## monoclinic Pb4Cd3TeS2Se4 (space group Cm, no. 8)
HSE06 hybrid DFT results
remark: doubtful: it includes the strain energy of another functional's geometry
enthalpy of mixing ΔH_mix from the Cm end members Pb4Cd3S3Se4 and Pb4Cd3Te3Se4: -0.038 meV per atom